r2SCAN+D3(BJ) gives Zr2MoWSe8 (space group Pm) (1 + 1 superlattice) an average bond length from Mo to its 6 closest atoms of 2.563 Å and an average bond length from W to its 6 closest atoms of 2.563 Å.
r2SCAN+D3(BJ) predicts that ZrMoSe₄ (space group Cm, no. 8) has an average bond length from Mo to its 6 closest atoms of 2.563 Å.